crystal; symmetry; system; functional; remark; result
fluorinated wurtzite ZnO(10-10), with 11.9 F per nm²; -; "surface Zn atom (bonded to 2 O and 2 F, and to Cl of the adsorbate; 2.7 Å below the adsorbate-free surface's top heavy atom) beside reacted MoO2Cl2 (split into ClMoO2 (on F, O and Zn) and Cl (on Zn)), coverage 0.75 per nm²"; r2SCAN on r2SCAN+rVV10 geometries; "the surface is metastable, as it has a lower form; other products may be lower"; "initial-state Bader charge of Zn (no core hole) 1.36 e; atoms-in-molecules (AIM) charge on Zn with the core vacancy present and its charge counted 1.95 e"
LaCuSi; P6₃/mmc, No. 194; r2SCAN structure; r2SCAN + Boltzmann transport with a constant relaxation time; "this method missed its lab check on Hall coefficients for a constant mean free path; the mean Hall coefficient's sign depends on the scattering that is assumed; so anisotropic that a polycrystal's value can lie far from the mean"; "low-field Hall coefficient R_0 for H ∥ a at T = 295 K 7.80 ×10⁻¹⁰ m³/C; ordinary weak-field Hall coefficient at 295 K with the field along the c axis (negative for electron-like carriers) 23.9 ×10⁻¹⁰ m³/C; ordinary Hall effect (OHE) coefficient averaged over orientations at 295 K (weak field, negative for electrons) 13.2 ×10⁻¹⁰ m³/C"
reaction of adsorbed NiCl₂ with adsorbed H to form adsorbed NiCl and adsorbed HCl on the Si-terminated (111) facet of NiSi₂; -; -; harmonic transition-state theory on optB88-vdW//rev-vdW-DF2; the same calculation in rev-vdW-DF2 missed its lab check on barriers; "common logarithm of the rate constant of the forward reaction in s⁻¹ per site, at 200 °C and unit coverages -3.2; common logarithm of the rate constant of the forward reaction in s⁻¹ per site, at 300 °C and unit coverages -0.3; common logarithm of the rate constant of the forward reaction in s⁻¹ per site, at 400 °C and unit coverages 1.8; lg(k_rev/s⁻¹) at 300 °C, site-normalised, unit coverages 4.0"
isolated neutral V–Te atom pair; -; lowest electronic state found, spin-unrestricted; scalar-relativistic r2SCAN; -; "2M_S at R = 1.4 Å 5; 2M_S at R = 1.5 Å 3; 2M_S at R = 1.6 Å 3; 2M_S at R = 1.8 Å 3; 2M_S at R = 2 Å 3"
reaction H2* + O* → OH* + H* on Mo/Si-terminated tetragonal MoSi2(110); -; -; rev-vdW-DF2; this method missed its lab check; E_TS − E_IS, with the reactants adsorbed separately as the initial state 1.05 eV
S_Ga defect in a free-standing GaS monolayer; -; -; HSE06 hybrid DFT; such values missed their lab check; "(1+/0) thermodynamic transition level above the valence band edge 0.67 eV; (1+/0) thermodynamic transition level below the conduction band edge 2.56 eV; position of the +1/0 defect transition level relative to E_vac -6.10 eV; (0/1-) thermodynamic transition level above the valence band edge 1.19 eV; (0/1-) thermodynamic transition level below the conduction band edge 2.05 eV; position of the 0/-1 defect transition level relative to E_vac -5.58 eV"
bare Mo(110) as against amorphous SiO₂ with 4.1 × 10¹⁴ OH/cm²; -; "initial uptake of tricarbonyl(trimethylenemethane)ruthenium after the inhibitor (dimethylamino)trimethylsilane (100 Pa; a full layer wherever it stays), precursor at 10 Pa"; transition-state theory on rev-vdW-DF2//r2SCAN+rVV10 (no better than guessing on published processes); "this method missed its lab check on sticking probabilities; first steps on ideal surfaces, not a film's selectivity; one patch of a glass that a learned potential made; the limits are for a further step that takes 1 s or no time; the reference surface relaxed to a lower form; the slab has a lower form; this approach missed its lab check on selectivity; uptake on Mo(110) is rough; uptake on SiO2 is rough"; "lower bound on the orders of magnitude by which uptake is faster on Mo(110) than on SiO₂ at 150 °C 25.5; lower bound on the orders of magnitude by which uptake is faster on Mo(110) than on SiO₂ at 250 °C 20.5; orders of magnitude by which uptake on Mo(110) is faster than on SiO₂ at 150 °C, upper limit 30.7; orders of magnitude by which uptake on Mo(110) is faster than on SiO₂ at 250 °C, upper limit 26.0"
step c-[CH₂CH₂CHCHCH](ad) → CpH(ad) + H(ad) on the (211) facet of Rh; -; -; r2SCAN+rVV10//rev-vdW-DF2; "the same calculation in rev-vdW-DF2 missed its lab check; the slab's lower magnetic state isn't used"; activation barrier relative to the adsorbed reactant 0.18 eV
amorphous In-Zn mixed oxide with a molar In-to-Zn ratio of 2:1; -; "O atom (bonded to 4 In; 3.13 Å from the defect) at interstitial H (charge -1; as H on metal; nearest metals Zn at 1.6 Å, Zn at 1.7 Å, In at 3.0 Å, Zn at 3.3 Å and In at 3.4 Å)"; r2SCAN meta-GGA; "such values missed their lab check; a learned potential made the glass; usually not the lowest form at this charge"; "¹⁷O quadrupolar coupling constant C_Q 3.06 MHz; electric field gradient asymmetry parameter 0.09"
vdW heterobilayer (top layer PtSe₂, bottom layer SnS₂, 0° twist, AbC BcA stacking); -; sites lettered from the bottom, anions in capitals, strained to a common lattice; optB86b-vdW; not checked against measurements; calculated bandgap 0.43 eV
amorphous SiO₂ surface with OH at an areal density of 4.1 nm⁻²; -; "N atom (in C5H15N2Si; bonded to 2 C and Si) of the adsorbed product of the step O-H* + SiMe2(NMe2)2 → O-SiMe(NMe2)2* + CH4, coverage 0.69 per nm²"; HSE06 ΔSCF on r2SCAN+rVV10 geometries; "not checked against measurements; one small patch, and a learned potential made the glass; the surface is metastable, as it has a lower form; the product may have lower forms"; N 1s core-electron binding energy shift (ΔCEBE) from N with 2 C and one Si as bonded neighbors in an isolated Me2Si(NMe2)2 molecule 0.29 eV
a free-standing (110) film of 10 cation layers cut from rock salt (Fm-3m) MgO; -; 2×2 cell, with 2 × (O added as a peroxide) on each face per 50 Å² cell; r2SCAN+rVV10; not checked against measurements; "interlayer relaxation between cation layers 1 and 2 relative to the bulk (numbered from the surface, averaged over both faces) 6.6 %; interlayer relaxation between cation layers 2 and 3 relative to the bulk (numbered from the surface, averaged over both faces) 0.1 %; interlayer relaxation between cation layers 3 and 4 relative to the bulk (numbered from the surface, averaged over both faces) 0.3 %; interlayer relaxation between cation layers 4 and 5 relative to the bulk (numbered from the surface, averaged over both faces) 0.0 %; interlayer relaxation between cation layers 5 and 6 relative to the bulk (numbered from the surface, averaged over both faces) 0.2 %"